Calculated properties

gas-phase reaction HfMe(OMe)3 → Hf(OMe)3 + Me
functional: a collision-limit estimate on PBE0-D3(BJ)
remark: not checked against measurements
log10 of an upper bound on the high-pressure rate constant in s⁻¹ (200 °C): -15.7
log10 of an upper bound on the high-pressure rate constant in s⁻¹ (300 °C): -9.7
log10 of an upper bound on the high-pressure rate constant in s⁻¹ (400 °C): -5.4

the gas-phase reaction MoCl3(NMe2)2 → MoCl3(NMe2) + NMe2
functional: a collision-limit estimate on ωB97M-V//PBE0-D3(BJ)
remark: not checked against measurements; unsure, as CCSD(T) disagrees
log10 of an upper bound on the high-pressure rate constant in s⁻¹ (200 °C): 0.1

gas-phase reaction YCl3(thf) → YCl3 + THF, thf: tetrahydrofuran
functional: a collision-limit estimate on ωB97M-V//PBE0-D3(BJ)
remark: not checked against measurements
log10 of an upper bound on the high-pressure rate constant in s⁻¹ (200 °C): 1.1

gas-phase reaction Cu(allyl) → Cu + allyl
functional: a collision-limit estimate on CCSD(T)//PBE0-D3(BJ)
remark: not checked against measurements; the program warned about an electronic state
log10 of an upper bound on the high-pressure rate constant in s⁻¹ (200 °C): -5.3
log10 of an upper bound on the high-pressure rate constant in s⁻¹ (300 °C): -1.6
log10 of an upper bound on the high-pressure rate constant in s⁻¹ (400 °C): 0.9

gas-phase reaction Cu(nacnac)(NH3) → Cu(nacnac) + NH3, nacnac: N,N'-dimethyl-2,4-pentanediiminato
functional: a collision-limit estimate on PBE0-D3(BJ)
remark: not checked against measurements
log10 of an upper bound on the high-pressure rate constant in s⁻¹ (200 °C): 9.0
log10 of an upper bound on the high-pressure rate constant in s⁻¹ (300 °C): 10.4
log10 of an upper bound on the high-pressure rate constant in s⁻¹ (400 °C): 11.3

gas-phase reaction Cu(iPr-amd)2 → Cu(iPr-amd) + iPr-amd, iPr-amd: N,N'-diisopropylacetamidinato
functional: a collision-limit estimate on PBE0-D3(BJ)
remark: not checked against measurements
log10 of an upper bound on the high-pressure rate constant in s⁻¹ (400 °C): -0.3

gas-phase reaction Mg(hmds)2 → Mg(hmds) + hmds, hmds: bis(trimethylsilyl)amido
functional: a collision-limit estimate on ωB97M(2)//PBE0-D3(BJ)
remark: not checked against measurements
log10 of an upper bound on the high-pressure rate constant in s⁻¹ (200 °C): -24.7
log10 of an upper bound on the high-pressure rate constant in s⁻¹ (300 °C): -16.8
log10 of an upper bound on the high-pressure rate constant in s⁻¹ (400 °C): -11.2

the gas-phase reaction [ZnMe(OMe)]2 → 2 ZnMe(OMe)
functional: a collision-limit estimate on ωB97M(2)//PBE0-D3(BJ)
remark: not checked against measurements
log10 of an upper bound on the high-pressure rate constant in s⁻¹ (200 °C): 1.2
log10 of an upper bound on the high-pressure rate constant in s⁻¹ (300 °C): 4.2
log10 of an upper bound on the high-pressure rate constant in s⁻¹ (400 °C): 6.4